Cl12 Mo1 Rb2 W1 (space group R-3m, no. 166) was studied in optPBE-vdW (remark: doubtful: it includes the strain energy of another functional's geometry), where its formation energy equals -1.40 eV/atom.

Within DFT (r2SCAN), C4 Ga1 Hf8 In1 Te2 (space group Imm2, no. 44) is found to have a formation energy of -0.89 eV/atom.

Ag1 Al6 Co6 Cu2 (space group Fmmm, no. 69) was studied in BEEF-vdW (remark: doubtful: it includes the strain energy of another functional's geometry), where its formation energy equals -0.20 eV/atom.

alpha-Zn3P2 (space group P42/nmc) was studied in DFT-LDA (remark: doubtful: it includes the strain energy of another functional's geometry), where its formation energy equals -0.15 eV/atom. Experimentally, Zn3P2 (P42/nmc) has a formation enthalpy of -39.5 kcal/mol (tetragonal, 298 K, from red phosphorus).